AlCu5Ti6 in P4mm, V_{Cu}⁰ defect (site 1 of 5), 48-atom supercell; r2SCAN+rVV10; density of states within about 0.4 eV of the Fermi level: 0.543 states/eV per atom
bismuth tantalate in P-1, Hf_{Ta} defect (site 2 of 2), 1 of 4 replaced; B1WC (remark: doubtful); net spin moment of the cell: 0.500 μB; largest spin moment on one atom: 0.105 μB
RuMo3CN in C2; MVS; density of states within about 0.4 eV of the Fermi level: 0.647 states/eV per atom
Mo13Nb2Ta in P4/mmm; HISS; volume: 15.7 Å³/atom
Zn2Pd9Pt in P4/mmm, V_{Pd}⁰ defect (site 3 of 4), 48-atom supercell, elemental reference states; PET-OMAD-S (machine-learned potential); formation energy: 1.25 eV
Rh3V in Pm-3m, Ag_{Rh} defect, 1 of 24 replaced; r2SCAN; lattice constant a: 3.783 Å; mean distance from the doped site to its 12 nearest neighbours: 2.721 Å; change in volume per atom: 0.740 %
VZn2Ga in P4/mmm, neutral V vacancy, 32-atom cell, from the pure elements; r2SCAN; formation energy: 0.95 eV
CuRh3 in P-6m2, (11-20) surface, t_film = 6.7 Å; r2SCAN; density of states within about 0.2 eV of the Fermi level: 1.699 states/eV per atom
Al3Ga2As3Sb2 in Imm2, Al_{Ga}⁰ defect (next to 4 As), 30-atom supercell; r2SCAN; mean outward shift of the defect site's first shell of neighbours: -0.003 Å; largest shift of a host atom: 0.005 Å
Ga2AuPd2 in P4/mbm, (1 0 0) surface, t_film = 7.1 Å; HSE06 (remark: doubtful); density of states within about 0.2 eV of the Fermi level: 0.385 states/eV per atom
Co5MoTi6 in Cmmm, (0 1 0) surface, t_film = 6.3 Å; PBEsol (remark: doubtful); density of states within about 0.2 eV of the Fermi level: 0.764 states/eV per atom
SnPd4Sr2Sb3 in P-4m2; r2SCAN+D3(BJ)-ATM; density of states within about 0.4 eV of the Fermi level: 0.452 states/eV per atom